(100) ThNi2Sb2 surface (P4/nmm, no. 129) by r²SCAN → r2SCAN molecular adsorption energy of CH4 -0.25 eV